First-principles data

hcp Ru Σ13 (31$\bar{4}$0)[0001] symmetric tilt grain boundary containing Ti, one solute per 0.83 nm² of boundary area | r²SCAN (remark: this method missed its lab check) | segregation energy from a substitutional site in bulk Ru (negative if bound) (most stable site) -0.81 eV